Calculated properties

amorphous InGaZnO4 with a low mass density of 4.75 g cm⁻³, O atom (bonded to 1 In, 1 Ga and 1 Zn; 3.51 Å from the defect) at interstitial H (charge +1; as a hydroxyl; nearest metals Zn at 2.6 Å, Zn at 2.6 Å and In at 3.1 Å) | r2SCAN (remark: not checked against measurements; a learned potential made the glass; without the cell's charged background, about 0.2 eV higher per unit of positive charge; with the core hole its sign may differ) | initial-state O 1s binding-energy shift (relative to its element's mean in the defect-free film) -0.12 eV | initial-state O 1s binding-energy shift (relative to the same atom without the defect) 0.49 eV